Simulation summary

double perovskite La2CrFeO6 (R-3, No. 148) (-3% uniaxial strain along [0001], other dimensions held) was studied in DFT (PBE) (remark: not the ground state; doubtful), where its density of states N(E) averaged over approximately EF ± 0.2 eV equals 0.783 states/eV per atom, its electron spin polarization in an energy window around EF equals -18.00 %, its maximum site-projected spin moment equals 2.639 μB and its strain energy per atom equals 43.43 meV/atom.
NbMoN2 (P6_3/mmc, No. 194) (on the lattice of WMoN2) was studied in rSCAN, where its density of states N(E) averaged over approximately EF ± 0.2 eV equals 0.290 states/eV per atom.
CuAl3 (P4/mmm) was studied in DFT (PBEsol), where its density of states N(E) averaged over approximately EF ± 0.2 eV equals 0.297 states/eV per atom.
ordered Mg0.5Cd0.5ScV (Cmmm, No. 65) (+0.8% biaxial strain in the (001) plane) was studied in DFT (PBEsol), where its density of states N(E) averaged over approximately EF ± 0.2 eV equals 0.655 states/eV per atom, its strain energy per atom equals 0.429 meV/atom and its direction-averaged in-plane stress σip (positive for tension) equals 0.568 GPa.
Within PBEsol+D3(BJ), CsNSe (Amm2, No. 38) is found to have a density of states N(E) averaged over approximately EF ± 0.2 eV of 0.734 states/eV per atom and a Fermi velocity averaged over the Fermi surface of 3.676 10⁵ m/s.
gallium(III) phosphide (P6_3/mmc, No. 194) was studied in DFT (PBE), where its density of states N(E) averaged over approximately EF ± 0.2 eV equals 0.342 states/eV per atom.
YTiSi (P4/nmm, No. 129) was studied in DFT (PBEsol), where its density of states N(E) averaged over approximately EF ± 0.2 eV equals 1.072 states/eV per atom.
Within LAK, Fe2CoNi (P4/mmm, No. 123) (+1% uniaxial strain along [001]) is found to have a density of states N(E) averaged over approximately EF ± 0.2 eV of 0.896 states/eV per atom, a Fermi velocity averaged over the Fermi surface of 3.347 10⁵ m/s, an electron spin polarization in an energy window around EF of -70.59 % and a maximum site-projected spin moment of 3.046 μB.
molybdenum mononitride (I4/mmm, No. 139) was studied in rSCAN, where its density of states N(E) averaged over approximately EF ± 0.2 eV equals 0.447 states/eV per atom and its Fermi velocity averaged over the Fermi surface equals 4.903 10⁵ m/s.
Within DFT (PBEsol), PbSiGe2 (P3m1, No. 156) (on the lattice of SnSiGe2) is found to have a density of states N(E) averaged over approximately EF ± 0.2 eV of 0.196 states/eV per atom.
Within LAK, NbWTe4 (P-6m2, No. 187) is found to have a density of states N(E) averaged over approximately EF ± 0.2 eV of 0.501 states/eV per atom.
MnRhNiSn (F-43m, No. 216) (+3% biaxial strain in the (111) plane) was studied in rSCAN, where its density of states N(E) averaged over approximately EF ± 0.2 eV equals 0.713 states/eV per atom, its Fermi velocity averaged over the Fermi surface equals 4.193 10⁵ m/s, its electron spin polarization in an energy window around EF equals -45.23 % and its maximum site-projected spin moment equals 3.970 μB.
RuFeGa2 (P4/mmm, No. 123) (at 6 GPa) was studied in DFT (LDA), where its density of states N(E) averaged over approximately EF ± 0.2 eV equals 0.963 states/eV per atom, its Fermi velocity averaged over the Fermi surface equals 3.408 10⁵ m/s and its electron spin polarization in an energy window around EF equals -36.94 %.
TaReSSe3 (P3m1, No. 156) was studied in DFT (LDA), where its density of states N(E) averaged over approximately EF ± 0.2 eV equals 0.770 states/eV per atom and its maximum site-projected spin moment equals 0.000 μB.
TaSi (Cmmm, No. 65) was studied in DFT (PBE), where its density of states N(E) averaged over approximately EF ± 0.2 eV equals 0.410 states/eV per atom and its Fermi velocity averaged over the Fermi surface equals 8.305 10⁵ m/s.
Within WC, Ti3CN (R-3) is found to have a density of states N(E) averaged over approximately EF ± 0.2 eV of 0.725 states/eV per atom.
ordered MnSe0.5Te0.5 (P-6m2, No. 187) was studied in TPSS (remark: doubtful), where its density of states N(E) averaged over approximately EF ± 0.2 eV equals 0.047 states/eV per atom.
ordered PtSi0.5Ge0.5 (Pmc2_1, No. 26) (+0.5% biaxial strain in the (001) plane) was studied in DFT (PBE), where its density of states N(E) averaged over approximately EF ± 0.2 eV equals 0.249 states/eV per atom, its strain energy per atom equals 0.486 meV/atom and its direction-averaged in-plane stress σip (positive for tension) equals 1.121 GPa.
HgSnN2 (R3m, No. 160) was studied in DFT (PBEsol), where its density of states N(E) averaged over approximately EF ± 0.2 eV equals 0.244 states/eV per atom and its Fermi velocity averaged over the Fermi surface equals 1.956 10⁵ m/s.
Within DFT (PBE), PdNiGeSi (P4mm, No. 99) is found to have a density of states N(E) averaged over approximately EF ± 0.2 eV of 0.298 states/eV per atom.
Sn2GeSi (Pmm2) (+1% biaxial strain in the (001) plane) was studied in WC, where its density of states N(E) averaged over approximately EF ± 0.2 eV equals 0.060 states/eV per atom.
Ta3Al (Pm-3n, No. 223) was studied in rVV10, where its density of states N(E) averaged over approximately EF ± 0.2 eV equals 1.362 states/eV per atom.
Pd2GeSi (P21/m) was studied in LAK, where its density of states N(E) averaged over approximately EF ± 0.2 eV equals 0.259 states/eV per atom.
Within MS2, ordered Zr0.5Ti0.5Si0.5Ge0.5 (Pm, No. 6) is found to have a density of states N(E) averaged over approximately EF ± 0.2 eV of 0.498 states/eV per atom.